DFT results

Calculations on rhombohedral Pt$_{2}$SbTe (No. 160) with r2SCAN+rVV10 yield a Sb-site V$_{zz}$ of 5.86 ×10²¹ V/m², an antimony electric field gradient (EFG) asymmetry parameter of 0.00, an absolute value of the nuclear quadrupole coupling constant of antimony of 77.0 MHz, a highest NQR transition frequency for Sb of 23.1 MHz, a Te-site V$_{zz}$ of -8.87 ×10²¹ V/m² and a tellurium electric field gradient (EFG) asymmetry parameter of 0.00.
Calculations on tetragonal C$_{8}$H$_{4}$CuN$_{4}$NiS$_{4}$ (No. 131) with r2SCAN+rVV10 yield a Cu-site V$_{zz}$ of -2.50 ×10²¹ V/m², a copper electric field gradient (EFG) asymmetry parameter of 0.00, an absolute value of the nuclear quadrupole coupling constant of copper of 13.3 MHz, a highest NQR transition frequency for Cu of 6.64 MHz, a Ni-site V$_{zz}$ of -16.7 ×10²¹ V/m² and a nickel electric field gradient (EFG) asymmetry parameter of 0.19.
Calculations on monoclinic AuLa$_{3}$C (No. 11) with r2SCAN yield a C-site V$_{zz}$ of -0.49 ×10²¹ V/m² and a carbon electric field gradient (EFG) asymmetry parameter of 0.60.
With r2SCAN, we obtain for tetragonal ordered Ti$_{2}$Ga$_{0.5}$Al$_{2.5}$ (No. 83) a Ti-site V$_{zz}$ of -3.05 ×10²¹ V/m², a titanium electric field gradient (EFG) asymmetry parameter of 0.69, an absolute value of the nuclear quadrupole coupling constant of titanium of 18.2 MHz, a highest NQR transition frequency for Ti of 3.70 MHz, a Ga-site V$_{zz}$ of -6.63 ×10²¹ V/m² and a gallium electric field gradient (EFG) asymmetry parameter of 0.00.